crystal  case  method  remark  result
formation of the NH₂⁻ fragment ion from gas-phase TaO(NH₂)₂⁻ by neutral loss of TaO(NH₂)  -  ωB97M-V//ωB97X-D3(BJ)  not checked against measurements; spin-contaminated  dissociation energy at 0 K 4.71 eV
Al vacancy on Al/Sc-terminated C15 Al2Sc(110)  ideal bulk truncation, energetically most favorable termination  r2SCAN + transition-state theory with r2SCAN vibrations  this method missed its lab check on pure metals' adatoms; its lowest form is Al vacancy plus Al on Sc's site plus Sc on Al's site; uses lower magnetic states in which it wasn't relaxed; this ideal face wouldn't be stable in equilibrium  log10 of the defect diffusivity along [-110] in cm²/s at 300 °C -10.4; common logarithm of the surface mass-transport product δD (cm³/s) for diffusion along [-110] in stoichiometric material at 100 °C -33.2; common logarithm of the surface mass-transport product δD (cm³/s) for diffusion along [-110] in stoichiometric material at 300 °C -24.9; common logarithm of the surface mass-transport product δD (cm³/s) for diffusion along [-110] in stoichiometric material at 400 °C -22.6
rutile TiO2 with 2 Sc for Ti and 1 O vacancy in 8 formula units  lowest arrangement found, (001) film at 0% biaxial strain, space group Imm2, the ideal rutile cell's axes a ≤ b  PBEsol  the same calculation in PBEsol on the r2SCAN+rVV10 structure missed its lab check  ε∞ along a 5.72; optical dielectric constant along the b axis 5.72; ε^∞_cc 6.42
a-HfO₂ with an OH site density of 6.7 sites/nm²  reaction Ru(tmm)(CO)3 → Ru(tmm)(CO)2* + CO (Ru(tmm)(CO)3 = tricarbonyl(trimethylenemethane)ruthenium) at a full inhibitor layer of 3-hexyne (bound by hexyne + H* → C6H11*; 2.5 per nm²), less one molecule per cell,, 10 Pa gas pressure, 1.19 nm² cell  transition-state theory on optB88-vdW//r2SCAN+rVV10  not checked against measurements; one patch of a glass that a learned potential made; with estimated vibrations  Arrhenius activation energy referenced to the adsorbed state at 250 °C 1.98 eV; base-10 logarithm of the unimolecular rate constant from the adsorbed state in s⁻¹ at 250 °C -5.9; base-10 logarithm of the reverse rate coefficient in s⁻¹ at 250 °C 11.4; log10 of the reactive sticking coefficient at 250 °C -14.8